The reaction O-H* + Hf(NEt2)4 → O-Hf(NEt2)3* + HNEt2 (first ligand exchange) on hydroxylated m-HfO2(-111), OH_t = 2.3 nm⁻² and OH_br = 2.3 nm⁻² (t = terminal, br = bridging) (A = 1.31 nm² per surface cell) was studied in HSE06-D3(BJ)//r2SCAN+rVV10 (remark: not checked against measurements; includes a rearrangement after desorption), where its energy cost of desorbing the gaseous product from the surface equals -0.34 eV.

The reaction SiH4(g) + Cl* → SiH3* + HCl(g) (exchange with a surface group; the two bonds swap partners) at a surface Ge atom next to Ge on Cl-covered Si(001)-2×1 (2.36 nm² cell) was studied in ωB97M-V//r2SCAN+rVV10 (remark: not checked against measurements; includes a rearrangement after desorption; other bonds change too), where its energy cost of desorbing the gaseous product from the surface equals -0.07 eV.

Within r2SCAN+rVV10, the etch step *Ti + *OH + HCl(g) → *Ti-Cl + H2O(g) (HCl turning OH into H2O) on TiN(111), with a full layer of O in the places of the next N, and H on one O in three (surface area of 0.93 nm² per cell) (remark: not checked against measurements; a better way to the gas may need less; a surface atom is also pulled from its site) is found to have a desorption energy of the gaseous reaction product of 0.90 eV.

Within RPBE//r2SCAN+rVV10, the etch step (*N)2(*NH)Si(OH) + HF(g) + H2O(g) → (*N)2SiF(OH)···*NH2 + H2O(g) (HF adding across the Si-N back bond (to *NH), with H2O as the proton's relay) on β-Si3N4(0001) with 6.0 NH2 and 6.0 NH per nm² (1.50 nm² cell) (remark: not checked against measurements; a better way to the gas may need less) is found to have an energy required to desorb the volatile reaction product of 0.31 eV.

The etch step (*O)4Si + HF(g) + HF(g) → (*O)3SiF + *OH + HF(g) (HF breaking the Si-O back bond, with a second HF as the proton's relay) on bare α-quartz SiO2(0001), closed by siloxane bridges (1.44 nm² cell) was studied in rev-vdW-DF2//r2SCAN+rVV10 (remark: not checked against measurements; includes a rearrangement after desorption), where its energy required to desorb the volatile reaction product equals -0.35 eV.

Within HSE06-D3(BJ)//r2SCAN+rVV10 with a CCSD(T) cluster correction, the reaction Si-H* + MoO2Cl2 → Si-MoO2Cl* + HCl (ligand exchange on a hydrogen-ended surface) on Si(111), with one H on each top Si atom (1.15 nm² cell) (remark: not checked against measurements) is found to have an energy cost of desorbing the gaseous product from the surface of 0.22 eV.

Within r2SCAN+rVV10, the etch step *MoCl3 + *Cl → MoCl4(g) (the Mo is an adatom, and takes Cl from the terrace) on Mo(110) with a terrace Cl density of 0.9 per nm² (surface area of 1.12 nm² per cell) (remark: not checked against measurements; the open-shell product is less sure) is found to have a desorption energy of the gaseous product from its lowest adsorbed form found of 5.91 eV.

The etch step *RuBr + *Br → RuBr2(g) (the Ru is an adatom, and takes Br from the terrace) on Ru(0001) with a terrace Br density of 1.0 per nm² (surface area of 1.01 nm² per cell) was studied in rev-vdW-DF2//r2SCAN+rVV10 (remark: not checked against measurements; the open-shell product is less sure), where its desorption energy of the gaseous reaction product equals 5.54 eV.

Within rev-vdW-DF2//r2SCAN+rVV10, the etch step *NbOF2 + *F → NbOF3(g) (the Nb is an adatom, and takes F from the terrace) on Nb(110) with a terrace F density of 0.8 per nm² (surface area of 1.23 nm² per cell) (remark: not checked against measurements) is found to have a desorption energy of the gaseous product from its lowest adsorbed form found of 3.02 eV.

Within r2SCAN+rVV10, the etch step *OH + *OH → *O + H2O(g) (H2O forming from OH and a neighbouring OH; once the site has reacted with 2 HCl) on clean (101) surface of anatase TiO2 (surface area of 1.16 nm² per cell) (remark: not checked against measurements) is found to have a desorption energy of the gaseous reaction product of 0.76 eV.

The etch step *NH2 + *NH → *N + NH3(g) (NH3 forming from NH2 and a neighbouring NH; once the site has reacted with 3 HCl) on adsorbate-free AlN(10-10) (surface area of 0.93 nm² per cell) was studied in rev-vdW-DF2//r2SCAN+rVV10 (remark: not checked against measurements; a better way to the gas may need less), where its desorption energy of the gaseous reaction product equals 1.44 eV.

Within rev-vdW-DF2//r2SCAN+rVV10, the reaction O-H* + SiMe3(NMe2) → O-SiMe3* + HNMe2 (first ligand exchange) on hydroxylated α-Al2O3(0001) with 15.3 bridging OH/nm² (A = 1.37 nm² per surface cell) (remark: not checked against measurements; includes a rearrangement after desorption; the by-product is still bonded) is found to have an energy cost of desorbing the gaseous product from the surface of -1.72 eV.